According to r²SCAN (relaxing), a Σ7 (123) boundary in molybdenum with carbon occupying interstitial position 3 has a segregation energy per defect of -1.54 eV, an excess volume per unit grain boundary area of 0.473 Å and a grain boundary specific resistivity of 0.9813 fΩ m².